{"compound": "Fm-3m Ir(111) on I-42d CuBSe2(103)", "method": "r2SCAN+rVV10", "remark": "this method failed a lab check: work of separation", "interfacial work of separation [J/m^2]": 1.88}
{"compound": "R-3m CuCrO2(1-102) on top of I-4 ZnGa2Te4(100)", "method": "r2SCAN+rVV10", "interfacial work of separation [J/m^2]": 0.31, "d_min (film–substrate) [Å]": 2.88, "interfacial dipole [eV]": 0.15}
{"compound": "I4/mcm Zr2Si(101) on top of Fd-3m LaRh2(100)", "method": "r2SCAN+rVV10", "interfacial work of separation [J/m^2]": 4.05, "d_min (film–substrate) [Å]": 2.35, "contact potential across the interface [eV]": -0.54}
{"compound": "K(110) on B-terminated ZrB2(0001) (aluminium diboride type)", "method": "r2SCAN+rVV10", "interfacial work of separation [J/m^2]": 1.94, "Wad (capped at 2γ_metal) [J/m^2]": 0.26, "contact angle (CA) [°]": 0, "interface spacing [Å]": 2.39}
{"compound": "P4/mmm CoPt(001) on top of Fm-3m Co2MnSi(110)", "method": "r2SCAN+rVV10", "interfacial work of separation [J/m^2]": 4.42, "d_min (film–substrate) [Å]": 2.32, "contact potential across the interface [eV]": -0.38}
{"compound": "Pnma LaCrO3(100) on top of F-43m CdTe(110)", "method": "r2SCAN+rVV10", "interfacial work of separation [J/m^2]": 0.73, "d_min (film–substrate) [Å]": 2.21, "interfacial dipole [eV]": -0.54}
{"compound": "CoAl(110) on Al-ended Ta2AlC(0001) (211 MAX structure)", "method": "r2SCAN+rVV10", "interfacial work of separation [J/m^2]": 3.81, "Wad (capped at 2γ_metal) [J/m^2]": 3.81, "contact angle (CA) [°]": 65, "interface spacing [Å]": 2.09}
{"compound": "Li(110) on B-terminated HfB2(0001) (aluminium diboride type)", "method": "r2SCAN+rVV10", "interfacial work of separation [J/m^2]": 4.49, "Wad (capped at 2γ_metal) [J/m^2]": 1.10, "contact angle (CA) [°]": 0, "interface spacing [Å]": 1.46}
{"compound": "Imma Zn2SnO4(010) [spinel (110)] on top of F-43m GaSb(110)", "method": "r2SCAN+rVV10", "interfacial work of separation [J/m^2]": 1.56, "d_min (film–substrate) [Å]": 1.86, "interfacial dipole [eV]": -0.40}
{"compound": "Cmcm SrSn(010) on top of P2_13 PtAl(110)", "method": "r2SCAN+rVV10", "interfacial work of separation [J/m^2]": 1.85, "d_min (film–substrate) [Å]": 2.71, "contact potential across the interface [eV]": -2.77}
{"compound": "P-31m Ta2N(10-10) on Pbcn MgNb2O6(110)", "method": "r2SCAN+rVV10", "remark": "this method failed a lab check: work of separation", "interfacial work of separation [J/m^2]": 2.52}
{"compound": "F-43m SiGe(110) on top of P-4m2 Ga2AsP(112) [zincblende (110)], fit 2", "method": "r2SCAN+rVV10", "interfacial work of separation [J/m^2]": 2.46, "closest approach of atoms across the junction [Å]": 2.29, "interfacial dipole [eV]": 0.25}
{"compound": "CuZn(110) on PbWO4(001) (scheelite type)", "method": "r2SCAN+rVV10", "remark": "this method failed a lab check: a work of adhesion's change between two substrates", "interfacial work of separation [J/m^2]": 0.48, "Wad (capped at 2γ_metal) [J/m^2]": 0.48, "contact angle (CA) [°]": 135}
{"compound": "Pnma GeSe(001) on top of F-43m GaSb(110)", "method": "r2SCAN+rVV10", "interfacial work of separation [J/m^2]": 0.39, "d_min (film–substrate) [Å]": 2.49, "interfacial dipole [eV]": 0.17}
{"compound": "Fd-3m ZrW2(110) on top of Cmce CoGe2(201)", "method": "r2SCAN+rVV10", "interfacial work of separation [J/m^2]": 4.39, "d_min (film–substrate) [Å]": 2.50, "contact potential across the interface [eV]": -0.73}
{"compound": "I4_1/amd Mg2NF(101) on top of C2/c V2Se9(110)", "method": "r2SCAN+rVV10", "interfacial work of separation [J/m^2]": 0.40, "d_min (film–substrate) [Å]": 2.02, "interfacial dipole [eV]": -1.79}